Simulation summary

trigonal MgSiN2 (P3m1), (11-20) slab, thickness t = 9.3 Å / PBE / ionization energy 4.76 eV
Mg3SSeTe (Imm2), (100) surface, 4.3 Å film / PBE+D3(BJ) (remark: doubtful: the cells may differ in a second way, such as a distortion that only some of them made, so their differences needn't come from the stated change) / ionization energy 5.44 eV
zinc-blende HfC (F-43m), (110) slab, thickness t = 3.6 Å / PBE / ionization energy 3.77 eV
tetragonal YSc4N5 (I4/m), (001) slab, thickness t = 9.1 Å / PBEsol / ionization energy 3.42 eV
WZ InP, (10-10) slab, thickness t = 7.3 Å / PBE / ionization energy 5.21 eV; vs experiment: InP (phase not stated): ionisation energy = 5.69 eV (photothreshold)
tetragonal CdPbO2 (P4mm), free-standing 2D crystal, 2-layer-thick film / LDA (remark: doubtful) / ionization energy 3.87 eV
Al2SeS (R3m), sheet, 1 layer / r2SCAN+D3(BJ) / ionization energy 6.31 eV
orthorhombic ZrGeO4 (Cmmm), (010) slab, thickness t = 10.0 Å / r2SCAN / ionization energy 7.17 eV
trigonal GaAl2Sb3 (P3m1), (11-20) slab, thickness t = 8.7 Å / HSE06 / ionization energy 5.15 eV
rhombohedral ordered Cd0.2Zn0.8S (R3m), (11-20) slab, thickness t = 5.8 Å / PBE / ionization energy 5.99 eV
tetragonal ordered In0.5Al0.5N (I-42d), (110) slab, thickness t = 8.3 Å / PBE+rVV10L / ionization energy 5.28 eV
monoclinic In4AlGaAs6 (Cm), (010) slab, thickness t = 6.3 Å / r2SCAN / ionization energy 5.08 eV
trigonal B3P2Sb (P3m1), (11-20) slab, thickness t = 6.8 Å / PBE / ionization energy 5.05 eV
cubic NaLiSe (F-43m), (110) slab, thickness t = 9.2 Å / SCAN (remark: doubtful: the cells may differ in a second way, such as a distortion that only some of them made, so their differences needn't come from the stated change) / ionization energy 4.62 eV
wurtzite GaSb (P63mc), (10-10) slab, thickness t = 7.5 Å / LAK / ionization energy 4.68 eV; vs experiment: GaSb (F-43m): ionisation energy = 4.8 eV (photoemission threshold)
stishovite (SiO2) (P42/mnm), (001) surface, 8.1 Å film / revPBE / ionization energy 6.70 eV; vs experiment: SiO2 (amorphous): ionisation energy = 9.4 eV